bare (111) face of copper, tricarbonyl(trimethylenemethane)ruthenium adsorbed on a full inhibitor layer of 1,2,4-triazole (bound by triazole → C2H2N3* + ½ H2; 5.4 per nm²), supercell area of 1.48 nm² / rev-vdW-DF2//r²SCAN+rVV10 (remark: not checked against measurements) / energy of molecular adsorption, with negative values meaning bound: -0.41 eV
bare (0001) face of ruthenium, HfCl4 adsorbed on a full inhibitor layer of butyltrihydroxysilane (bound by Si(nBu)(OH)3 → SiC4H11O3* + ½ H2; 5.1 per nm²), less one molecule per cell,, supercell area of 1.57 nm² / rev-vdW-DF2//r²SCAN+rVV10 (remark: not checked against measurements; it binds more strongly between the inhibitors; the reference layer relaxed to a lower form) / energy of molecular adsorption, with negative values meaning bound: -0.35 eV
pristine TiN(100), tricarbonyl(trimethylenemethane)ruthenium adsorbed on a full inhibitor layer of CF3C2H4SH (bound by CF3C2H4SH → C3H4SF3* + ½ H2; 5.6 per nm²), less one molecule per cell,, supercell area of 1.78 nm² / r²SCAN+rVV10 (remark: not checked against measurements; its electronic state is in doubt) / energy of molecular adsorption, with negative values meaning bound: -0.64 eV
bare (110) face of molybdenum, tris(tert-butoxy)(hydroxy)silane adsorbed on a full inhibitor layer of aniline (bound by aniline → C6H6N* + ½ H2; 2.6 per nm²), less one molecule per cell,, supercell area of 1.54 nm² / optB88-vdW//r²SCAN+rVV10 (remark: not checked against measurements) / energy of molecular adsorption, with negative values meaning bound: -1.58 eV
amorphous HfO2 surface bearing 6.7 OH groups per nm², MoO2Cl2 adsorbed on a full inhibitor layer of bis(dimethylamino)dimethylsilane (bound by SiMe2(NMe2)2 + H* → SiC4H12N* + C2H7N; 1.7 per nm²), supercell area of 1.19 nm² / r²SCAN+rVV10 (remark: not checked against measurements; includes a rearrangement of the surface; one patch of a glass that a learned potential made) / energy of molecular adsorption, with negative values meaning bound: -1.68 eV
bare (110) face of tungsten, triethylaluminium adsorbed on a full inhibitor layer of aniline (bound by aniline → C6H6N* + ½ H2; 2.7 per nm²), supercell area of 1.48 nm² / rev-vdW-DF2//r²SCAN+rVV10 (remark: not checked against measurements) / energy of molecular adsorption, with negative values meaning bound: -1.13 eV
amorphous MoO3, OH coverage 4.1 nm⁻² (native MoOx model), MoCl5 adsorbed on a full inhibitor layer of acetic acid (bound by AcOH + OH* → C2H3O2* + H2O; 4.1 per nm²), less one molecule per cell,, supercell area of 1.46 nm² / r²SCAN+rVV10 (remark: not checked against measurements; a structure isn't fully relaxed; one patch of a glass that a learned potential made; the reference layer relaxed to a lower form) / energy of molecular adsorption, with negative values meaning bound: -0.98 eV
amorphous Ta2O5 surface bearing 4.7 OH groups per nm², MoCl5 adsorbed on a full inhibitor layer of trimethoxy(propyl)silane (bound by Si(nPr)(OMe)3 + H* → SiC5H13O2* + CH4O; 1.6 per nm²), less one molecule per cell,, supercell area of 1.27 nm² / rev-vdW-DF2//r²SCAN+rVV10 (remark: not checked against measurements; one patch of a glass that a learned potential made; the slab has a lower form) / energy of molecular adsorption, with negative values meaning bound: -1.22 eV
amorphous Al2O3 surface bearing 7.2 OH groups per nm², WOCl4 adsorbed on a full inhibitor layer of (dimethylamino)trimethylsilane (bound by SiMe3(NMe2) + H* → SiC3H9* + C2H7N; 2.7 per nm²), supercell area of 1.11 nm² / r²SCAN+rVV10 (remark: not checked against measurements; one patch of a glass that a learned potential made; the slab has a lower form) / energy of molecular adsorption, with negative values meaning bound: -0.70 eV
amorphous SiO2 surface bearing 4.1 OH groups per nm², TiBr4 adsorbed on a full inhibitor layer of (dimethylamino)trimethylsilane (bound by SiMe3(NMe2) + H* → SiC3H9* + C2H7N; 2.8 per nm²), supercell area of 1.45 nm² / r²SCAN+rVV10 (remark: not checked against measurements; one patch of a glass that a learned potential made; the slab has a lower form) / energy of molecular adsorption, with negative values meaning bound: -0.47 eV
bare Co(0001), tricarbonyl(trimethylenemethane)ruthenium adsorbed on a full inhibitor layer of butanal (bound by butanal → C4H7O* + ½ H2; 6.1 per nm²), 1.47 nm² cell / rev-vdW-DF2//r²SCAN+rVV10 (remark: not checked against measurements) / energy of molecular adsorption, with negative values meaning bound: -0.32 eV
bare cubic TaN(100), distorted, tetrakis(dimethylamido)hafnium adsorbed, supercell area of 1.54 nm² / rev-vdW-DF2//r²SCAN+rVV10 (remark: not checked against measurements; a structure isn't fully relaxed; includes a rearrangement of the surface; its electronic state is in doubt; the ideal slab's distortion is peculiar to this cell) / energy of molecular adsorption, with negative values meaning bound: -3.40 eV
non-crystalline Si3N4 with 4.3 surface NH2 and 4.3 surface NH per square nanometer, (cyclopentadienyl)tris(dimethylamido)hafnium adsorbed on a full inhibitor layer of butanoic acid (bound by nPrCOOH + NH2* → C4H7O2* + NH3; 4.3 per nm²), less one molecule per cell,, supercell area of 1.16 nm² / optB88-vdW//r²SCAN+rVV10 (remark: not checked against measurements; one patch of a glass that a learned potential made; the slab has a lower form) / energy of molecular adsorption, with negative values meaning bound: -1.13 eV
OH-terminated hexagonal La2O3(0001) at a coverage of 10.0 OH nm⁻², HfCl4 adsorbed on a full inhibitor layer of aniline (bound by aniline + OH* → C6H6N* + H2O; 3.3 per nm²), less one molecule per cell,, supercell area of 1.20 nm² / ωB97M-V//r²SCAN+rVV10 (remark: not checked against measurements; the slab has a lower form; the surface has many forms, and lower ones may exist) / energy of molecular adsorption, with negative values meaning bound: -1.93 eV